Calculated properties

With r²SCAN ΔSCF on r²SCAN+rVV10 geometries, we obtain for a Cl atom (bonded to Hf, and to Pt of the surface; one of 3 alike) of intact adsorbed HfCl4 on bare Pt(111) (coverage 0.94 per nm²) (remark: not checked against measurements) a BE(Cl 2p3/2) + Φ(adsorbate-free surface) − BE(Cl 2p3/2, Cl bonded to Hf in HfCl4 gas) of -2.33 eV, a Cl 2p3/2 BE shift, initial-state part (adsorbate-free surface WF added, reference: Cl bonded to Hf in gas-phase HfCl4) of 0.51 eV and a Cl 2p3/2 BE shift due to final-state effects, referenced to Cl bound to Hf in HfCl4 vapor (WF of the adsorbate-free surface added to the BE) of -2.84 eV.
With transition-state theory with Eckart tunneling on PW6B95-D3(BJ)//ωB97X-D3(BJ), we obtain for the gas-phase protonolysis SiCl2(CH3)(N(CH3)2) + HCl → SiCl3N(CH3)2 + CH4 (remark: the same calculation in ωB97M-V missed its lab check on rates) a log₁₀ of the rate coefficient in cm³ molecule⁻¹ s⁻¹ at 100 °C in the high-pressure limit of -39.9, a log₁₀ of the rate coefficient in cm³ molecule⁻¹ s⁻¹ at 200 °C in the high-pressure limit of -34.4, a log₁₀ of the rate coefficient in cm³ molecule⁻¹ s⁻¹ at 300 °C in the high-pressure limit of -30.8 and a log₁₀ of the rate coefficient in cm³ molecule⁻¹ s⁻¹ at 400 °C in the high-pressure limit of -28.3.
Calculations on Pd on Mg's site in MgO (space group Fm-3m) (charge +2, no free-carrier scattering, 1e20 defects/cm³) with PBEsol (partly with r²SCAN force constants) + T-matrix and Boltzmann transport (remark: the same calculation in r2SCAN missed its lab check on dopants that give free carriers; the defect's scattering is probably a little low) yield a lattice thermal conductivity κL at 300 K including only the force-constant perturbation of the defect of 47.0 W m⁻¹ K⁻¹.
Calculations on the encounter complex for gas-phase conversion of AlH(CH3)2 and SiCl(CH3)3 into AlH(CH3)Cl and Si(CH3)4 by ligand exchange (singlet state) with r²SCAN-D4//ωB97X-D3(BJ) (remark: not checked against measurements) yield a H(298 K) − ΣH(free reactants, 298 K) of -41.8 kJ mol⁻¹.
Calculations on a vacancy–boron defect pair (V_{N}–B_{Al}) in wurtzite AlN (space group P63mc, no. 186) (N↑ − N↓ equivalent to 1 μB at q = -2 and 0 μB at q = -3, higher-lying local minimum at q = -2) with r²SCAN + one-dimensional multiphonon theory with HSE06 coupling (remark: it has rearranged away from the named sites; one charge is never the lowest (negative U); the same atoms are lower as another defect; such values missed their lab check badly, and real capture can be far faster) yield an electron trapping cross-section at 300 K, direct multiphonon mechanism, trap charge -2 before capture of 2.1e-20 cm².
With harmonic transition-state theory on optB88-vdW//rev-vdW-DF2, we obtain for the reaction SiH3N(CH3)2* → N(CH3)2* + SiH3* on Si-terminated CoSi2(111) precovered with 4.0 (Cp) per nm² (periodic surface cell of 1.49 square nanometres) (remark: the same calculation in rev-vdW-DF2 missed its lab check on clean surfaces' barriers; an adsorbed state may be short-lived; the layer has a lower arrangement that the search missed; the barrier may be too high, as the path starts above the reactants' lowest state; the barrier may be too low, as DFT didn't follow the whole path; may be too fast, as any rise to the separated fragments isn't counted) a log10 of the forward rate coefficient in s⁻¹ at 200 °C of -14.0, a log10 of the forward rate coefficient in s⁻¹ at 300 °C of -9.3 and a log10 of the forward rate coefficient in s⁻¹ at 400 °C of -6.1.
Calculations on the reaction Nb-O + NH3 → Nb-NH2 + H-O of one molecule with one Nb-O bond in amorphous phase of Nb2O5 (one site chosen for a low-lying TS, d(Nb–O) = 1.84 Å, ∠Nb–O–Nb = 132°, 5 O on the attacked Nb, 2 Nb on the leaving O) with transition-state theory on r²SCAN+rVV10 (remark: not checked against measurements; a learned potential made the glass; other bonds change too; the search is unsure in glasses with a metal; no tunnelling or back reaction) yield a base-10 logarithm of the unimolecular rate constant in s⁻¹ for reaction of the pre-reactive complex at 400 °C of 4.7, a log₁₀ of the pseudo-first-order rate constant per bond in s⁻¹, in equilibrium with gas at 1 bar and 400 °C of 4.7, a base-10 logarithm of the unimolecular rate constant in s⁻¹ for reaction of the pre-reactive complex at 900 °C of 8.1 and a log₁₀ of the pseudo-first-order rate constant per bond in s⁻¹, in equilibrium with gas at 1 bar and 900 °C of 6.0.
Calculations on the reaction HCOOH* → HCO* + OH* on Mo(110) precovered with 7.1 CO per nm² (1.12 nm² cell) with optB88-vdW//rev-vdW-DF2 (remark: the same calculation in rev-vdW-DF2 missed its lab check on clean surfaces' barriers) yield an activation barrier relative to the adsorbed reactant of 0.31 eV and a transition-state destabilization relative to the clean surface, both energies referenced to the gas (positive = less stable) of 0.25 eV.
Calculations on the reaction Ir(EtCp)(CO)2* → Ir(cyclo[C(CHCH3)CHCHCHCH])(CO)2* + H* on Ir(111) with RPBE//rev-vdW-DF2 (remark: an adsorbate's ring lies on the surface, and has nearly left its metal) yield an activation barrier relative to the adsorbed reactant of 0.62 eV.
Calculations on the second intermediate in the aqueous cleavage of the Si-N bond of Si(NH2)F2-N(SiH3)2 (a cluster model of silicon nitride) by HF with HCl (3 further explicit waters, etchant at 1 mol/L, its parts already together, associative path; at this point: adduct) with ωB97M-V/SMD//B3LYP-D4 yield a Wiberg bond order between the central Si and the leaving N of 0.65, an IAO-derived charge of the silicon center of 1.89 e, a leaving N atom charge (IAO) of -1.33 e and a Si-O Wiberg bond order (new bond) of 0.37.
Calculations on an atomic O adsorbate on Si-terminated t-WSi2(112) with 16.9 preadsorbed Si/nm² (periodic surface cell of 1.24 square nanometres) with rev-vdW-DF2 (remark: this method missed its lab check on clean surfaces; the surface itself rearranges; the layer rearranges into a lower form than its reference; the layer has a lower arrangement that the search missed) yield a formation energy relative to H2O(g) and H2(g) of -1.62 eV.
With HSE06 hybrid DFT, we obtain for V_{Sc}-mediated Hf_{Sc} diffusion in cubic Sc2O3 (space group Ia-3, no. 206) (path: the lowest for long-range travel, charge -2) (remark: not checked against measurements) a ΔP_min, lowest principal value of the transition-state elastic dipole tensor less the orientational average of the ground-state one (P > 0 for expansion) of -15.8 eV, an intermediate principal value of the saddle-point elastic dipole tensor relative to the orientation-averaged ground state (positive = expansive) of 0.6 eV and a largest principal value of the saddle-point elastic dipole tensor relative to the orientationally averaged ground-state dipole tensor (positive for lattice expansion) of 5.8 eV.